Within r2SCAN+D3(BJ), TiSn2TaSe3S5 (Pm) is found to have a mean atomic volume of 22.9 Å³/atom.